DFT results

Crystal, System, Method, Remark, Result
a free-standing (112) film of 8 cation layers cut from tetragonal (P42/nmc) Hf0.5Zr0.5O2, "indexed on a 3.6 × 3.6 × 5.2 Å cell, Hf and Zr in alternate planes, with 1 H2O taken up on each face per 37 Å² cell", LDA on r2SCAN+rVV10 geometries, not checked against measurements; it may have no barrier to the lower form; sensitive to the arrangement of H; only metastable, magnitude of the difference between its faces' vacuum levels 0.22 eV
vacuum-separated HfO₂ (100) slab containing 6 cation planes and constructed from the nonpolar orthorhombic structure (space group Pbcn), "indexing cell 4.9 Å × 5.7 Å × 5.2 Å, O-to-NH substitution density of 1 per 30 Å² per side", HSE06 on r2SCAN+rVV10 geometries, not checked against measurements; sensitive to the arrangement of H, "magnitude of the difference between its faces' vacuum levels 0.00 eV; change in ionisation energy from the bare film (from the bulk band edge, mean of both faces) -1.20 eV"
vacuum-separated ZrO₂ (001) slab containing 6 cation planes and constructed from the nonpolar orthorhombic structure (space group Pbcn), "indexed in a 5.0 × 5.6 × 5.2 Å basis, double-sided H₂O adsorption, 2 per side per 28 Å² cell", r2SCAN+rVV10, not checked against measurements; the Pbcn crystal isn't quite a minimum; it may have no barrier to the lower form; sensitive to the arrangement of H; only metastable, magnitude of the difference between its faces' vacuum levels 0.00 eV